Simulation summary

r²SCAN with spin–orbit coupling predicts that AgMoO6P (P21/c) has a SOC-induced valence-band spin splitting of 0.00 meV, a k-linear spin-splitting coefficient of the valence band of 0.00 eV Å, a SOC-induced conduction-band spin splitting of 0.00 meV and a k-linear conduction-band spin-splitting coefficient of 0.00 eV Å.
hybrid DFT (HSE06) predicts that K11LiMn4O16 (I-42m) has a max. abs. magnetic moment per Mn atom (within atomic spheres) of 1.56 μB.
DFT (r2SCAN) predicts that Cr2GdNaO8 (I-4m2) has an O 2p electron count per atom (filled states) of 4.7 and an oxygen 2p band centre (filled states only, valence band top at zero) of -2.02 eV.
DFT (r2SCAN) predicts that Zn3Pt13 (Amm2) has a plasma frequency of 4.25 eV, a root-mean-square Fermi velocity of 3.31 ×10⁵ m/s, a product of resistivity and mean free path of 10.3 ×10⁻¹⁶ Ω m², a minimum plasma frequency of 4.21 eV, an ω_p,max of 4.30 eV and a resistivity × MFP along the best axis of 9.94 ×10⁻¹⁶ Ω m².